First-principles data

α-cristobalite SiO2(101) with 4.9 Q³ silanols/nm², O atom (bonded to Mo) of intact adsorbed MoOCl4, coverage 0.61 per nm² by r²SCAN ΔSCF on r²SCAN+rVV10 geometries (remark: its lab check passed, but had no case like this) => O 1s XPS peak position on a binding-energy scale zeroed at the adsorbate-free surface's vacuum level and calibrated with one measured line 537.98 eV, ΔBE(O 1s) vs. the substrate peak 0.01 eV, O 1s core-level shift excluding final-state screening, relative to the same line of the substrate 1.84 eV, final-state relaxation term in BE(O 1s) − BE(substrate O 1s) -1.83 eV
hydroxylated α-Al2O3(0001) (15.3 bridging OH/nm²), surface O atom (bonded to H and 2 Al, and to C of the adsorbate; donating 2 H bonds to O; level with the adsorbate-free surface's top heavy atom) beside intact adsorbed CH2, coverage 0.73 per nm² by PBEsol ΔSCF on r²SCAN+rVV10 geometries (remark: at best metastable, as a reacted form is lower) => O 1s XPS peak position on a binding-energy scale zeroed at the adsorbate-free surface's vacuum level and calibrated with one measured line 537.25 eV, ΔBE(O 1s) vs. the substrate peak 2.91 eV